Simulation summary

Calculations on tetragonal Ta4Fe4Si7 in I4/mmm with r2SCAN, for the best-conducting or the mean polarisation (remark: above a zero of ε1 at 0.64 eV that is too damped to count) yield an energy of the lowest-lying plasmon mode for the most conducting or the mean polarization of 21.43 eV.
With r2SCAN, for the best-conducting or the mean polarisation, we obtain for rhombohedral ordered Zr0.8Ti0.2N in R-3m an energy of the lowest-lying plasmon mode for the most conducting or the mean polarization of 3.15 eV.
With r2SCAN, for the best-conducting or the mean polarisation, we obtain for tetragonal SrCu2Sb2 in I4/mmm (remark: above a zero of ε1 at 0.65 eV that is too damped to count) an energy of the lowest-lying plasmon mode for the most conducting or the mean polarization of 13.49 eV.
With r2SCAN, for the best-conducting or the mean polarisation, we obtain for orthorhombic Ba3ZnAl4 in Pmmn (remark: above a zero of ε1 at 0.65 eV that is too damped to count) an energy of the lowest-lying plasmon mode for the most conducting or the mean polarization of 10.05 eV.
Calculations on monoclinic Co3Al2B2 in P2/m with r2SCAN, for the best-conducting or the mean polarisation (remark: above a zero of ε1 at 0.94 eV that is too damped to count) yield an energy of the lowest-lying plasmon mode for the most conducting or the mean polarization of 22.59 eV.
With r2SCAN, for the best-conducting or the mean polarisation, we obtain for monoclinic Au2InTe3 in Cc (remark: above a zero of ε1 at 1.31 eV that is too damped to count) an energy of the lowest-lying plasmon mode for the most conducting or the mean polarization of 12.81 eV.
With r2SCAN+rVV10, for the best-conducting or the mean polarisation, we obtain for rhombohedral Ga3Se in R-3m an energy of the lowest-lying plasmon mode for the most conducting or the mean polarization of 15.03 eV.
With r2SCAN, for the best-conducting or the mean polarisation, we obtain for Ti3ON in R3c (remark: above a zero of ε1 at 0.51 eV that is too damped to count) an energy of the lowest-lying plasmon mode for the most conducting or the mean polarization of 13.72 eV.